Simulation summary

1. fifth transition state in the aqueous cleavage of the Si-N bond of Si(NH2)2(OH)-NHSiH3 (a cluster model of silicon nitride) by HF, 6 further explicit waters, etchant at 1 mol/L, associative path; at this point: H transfer: ωB97M-V/SMD//B3LYP-D4 Wiberg index of the scissile Si–N bond to the leaving group 0.52, intrinsic atomic orbital partial charge on the central silicon atom 1.80 e, intrinsic atomic orbital (IAO) charge of the departing nitrogen -1.03 e
2. ferroelectric orthorhombic hafnium oxide, oxygen vacancy paired with substitutional lanthanum on the hafnium site, charge 0, spin 1/2, on the O site with 3 Hf at a mean 2.10 Å, about C1 symmetry, nucleus: O with 4 Hf at 2.04 to 2.25 Å, 5.47 Å from the atom with the most spin: HSE06 (remark: the electron may be partly the host's own) p-projected spin magnetization within the atom's PAW sphere 0.006 electrons
3. hydroxylated α-cristobalite SiO2(101) (single silanols, 4.9 OH/nm²), band of the rock of CH3 bonded to Mo (mixed with the Mo-C stretch of CH3 bonded to Mo; the lower in wavenumber of 2 such; one mode per cell) at the reacting site after the step O-MoCl4* + AlMe3 → O-MoMeCl3* + AlMe2Cl (earlier: MoCl5 binds at O-H and loses Cl as HCl), lateral cell size 1.6 nm²: rev-vdW-DF2 (remark: such values missed their lab check in r2SCAN+rVV10; the product may have lower forms) harmonic frequency 616 cm-1
4. AlN (space group P63mc) with 1.39% Si occupancy of the Al sites (6.7×10²⁰ Si atoms per cm³), neutral-dopant supercell, cell held at the pristine r2SCAN lattice, mirror-only site symmetry, spin-orbit coupling omitted: TASK on r²SCAN geometries (remark: not checked against measurements; another form is close in energy, and other methods may prefer it) valence-band shift ΔE_v relative to the undoped crystal, aligned at the host cores -0.009 eV, unfolded spectral weight of the valence band maximum 98 %, Si character of the VBM 0.1 %, VBM exchange splitting ΔE_ex (minority − majority) 0.005 eV, energy shift of the bottom of the conduction band on doping, with the cores of the host atoms lined up -0.010 eV, spectral weight P_Km(k) of the conduction band edge state 90 %
5. surface reaction SiH4_ads → SiH3_ads + H_ads on Ir(211) with 14.6 × 10¹⁴ cm⁻² of preadsorbed F, simulation cell of 1.09 nm² in the surface plane: harmonic transition-state theory on rev-vdW-DF2 (remark: this method missed its lab check on clean surfaces' barriers; the layer has a lower arrangement that the search missed; counts from the reactant's rearranged layer; the top may be too high, as its layer is in a higher form than the reactant's; the barrier may be too low, as DFT didn't follow the whole path; any barrier to entering the layer is left out) common logarithm of the reaction probability per surface collision from the gas phase at 300 °C, layer blocking not included -4.2
6. a single Si adatom on Fe(100): r²SCAN+rVV10 (remark: not checked against measurements) atomic adsorption energy with respect to the isolated atom (negative means binding) -5.776 eV
7. SiHCl3 on the 2×1 Ge(100) surface, each dimer half OH- and half H-terminated, with the OH ends all on one side of the row, not dissociated, surface concentration 0.78E14 cm-2: r²SCAN+rVV10 (remark: not checked against measurements; at best metastable, as a reacted form is lower in r2SCAN+rVV10) adsorption energy, defined as E(adsorbate/surface) − E(surface) − E(free adsorbate) -0.52 eV
8. GeSe glass, reaction Ge-Se + H2 → Ge-H + H-Se of one molecule with one Ge-Se bond, single bond of length 2.48 Å chosen for a low saddle-point energy, nearest neighbours 2 Se and 2 Ge for the attacked Ge and 2 Ge for the leaving Se, angle at the latter 86°: rev-vdW-DF2 on r²SCAN+rVV10 geometries (remark: not checked against measurements; a learned potential made the glass) pre-reactive complex energy relative to the separated reactants (free molecule and empty glass) 0.03 eV